Computed values

formula, space group, functional, net magnetic moment [μB per atom]
thorium nitride chloride (ThNCl), P4/nmm, r2SCAN+rVV10, 0.00